DFT results

Calculations on trigonal Zn3SSeTe in P3m1 with PBE yield a theoretical band gap of 0.3 eV.
With r2SCAN, we obtain for B3 BeS(110) (15.5 Å slab) a ⟨d_NN⟩ of 2.079 angstrom, a distance between the top and bottom atomic planes of the slab of 13.96 angstrom and a shortest nearest-neighbor distance of 2.019 angstrom.
With PBEsol, we obtain for rhombohedral Al8P4Sb3As in R3m an electron band mass of 0.33 mₑ.
With BLYP, we obtain for half-Heusler MnPtSb(110) (6.6 Å slab) a net magnetic moment μ of 1.3 Bohr magnetons per atom.
With PBE, we obtain for a neutral W vacancy in WTiC2 in R-3m (28-atom cell, from the pure elements) a formation enthalpy of 3.1 eV.
Calculations on the (11-20) surface of CdSnSb2 in P3m1 (4.6 Å film) with PBEsol yield a ⟨d_NN⟩ of 2.739 angstrom, a distance between the top and bottom atomic planes of the slab of 3.323 angstrom and a shortest nearest-neighbor distance of 2.730 angstrom.
Calculations on thortveitite-type In2Si2O7(110) (5.2 Å slab) with HSE06@PBE yield a theoretical band gap of 3.7 eV.
Calculations on a nanosheet of rhombohedral B2CSe in R3m (1-layer) with LDA (remark: doubtful) yield an EA of 3.4 eV.